Calculated properties

- oxygen vacancy with 2 incorporated hydrogen atoms near the interface of monoclinic HfO2(001) on amorphous SiO2, 5.9 Å from interface 1, on the monoclinic HfO2 side: r2SCAN meta-GGA (remark: one site in one model; shallow levels aren't counted; the passivant doesn't stay bonded at the defect; its depth differs with its charge) stable charge with the Fermi level at the VBM of monoclinic HfO2 4 e, stable charge with the Fermi level at the CBM of monoclinic HfO2 -2 e